FeIr3La2P4 (space group #115) by r²SCAN => enthalpy of formation -1.07 eV per atom
Ba6Cu2Zn (space group #71) by r²SCAN => enthalpy of formation 0.00 eV per atom
AgCu2F9K3 (space group #164) by r²SCAN => enthalpy of formation -2.28 eV per atom
BaGaSrZn (space group #216) by r²SCAN => enthalpy of formation -0.27 eV per atom
F10SrZr2 (space group #15) by r²SCAN => enthalpy of formation -4.09 eV per atom
Na4P4SiSr2 (space group #9) by r²SCAN => enthalpy of formation -0.82 eV per atom
K2SiH2F4 (space group C2/m) by r²SCAN => enthalpy of formation -2.37 eV per atom
RuBiAs (space group P21/c) by r²SCAN => enthalpy of formation -0.14 eV per atom